Computed values

MgCd3Zn2Se6 (space group Cm), As substituting for Se (site 4 of 6), 1 in 18 | DFT (PBEsol) (remark: doubtful: the moment doesn't fit the electron count, so bands are partly filled on this k-mesh) | total spin magnetic moment of the cell 0.505 μ_B | largest local magnetic moment (spin contribution) 0.108 μ_B
Fe2Sb3(10-11) surface (space group R-3c), film 5.2 angstroms in thickness | r2SCAN meta-GGA (remark: doubtful: it includes the strain energy of another functional's geometry) | surface energy per unit area 0.3 J/m²
AuVNb2(110) surface (space group P4/mmm), film 4.6 angstroms in thickness | r2SCAN meta-GGA | average nearest-neighbor distance 2.537 angstrom | film thickness (nucleus to nucleus) 2.358 angstrom | minimum interatomic distance 2.438 angstrom
BiCuSrS3(010) surface (space group P21/m), film 5.9 angstroms in thickness | r2SCAN meta-GGA | average nearest-neighbor distance 2.495 angstrom | film thickness (nucleus to nucleus) 4.540 angstrom | minimum interatomic distance 2.262 angstrom